Computed values

Ti4PtGa (space group I422), +1.6% biaxial strain in the (110) plane
functional: r2SCAN meta-GGA
volume: 17 Å³ per atom

Cu₂CdSiSe₄ (space group #121)
functional: r2SCAN meta-GGA
volume: 22 Å³ per atom

SrBi2TiO6 (space group R3), at 3 GPa
functional: r2SCAN meta-GGA
volume: 14 Å³ per atom

C₁₀H₆Tl₂F₄N₄ (space group #12), at 4 GPa
functional: PET-OMat-S+D3(BJ) (machine-learned potential)
volume: 10 Å³ per atom

ZrPt7 (space group Fm-3m), -3% uniaxial strain along [111]
functional: MACE-MPA-0 (machine-learned potential)
volume: 16 Å³ per atom

FeSbO4 (space group I41md)
functional: GAM
volume: 11 Å³ per atom

InCuO (space group #166)
functional: N12
volume: 17 Å³ per atom

V₁₅Fe (space group #65), at 4 GPa
functional: PET-MAD-S 1.6 (machine-learned potential)
volume: 13 Å³ per atom